Computed values

DFT-PBEsol predicts that trigonal Cd4Mg2Se5Te in #156 has a shear modulus (Hill average) of 14.19 GPa, a Young's modulus (Hill average) of 38.72 GPa, an elastic constant C11 of 68.61 GPa, an elastic constant C12 of 40.64 GPa and an elastic constant C13 of 34.21 GPa.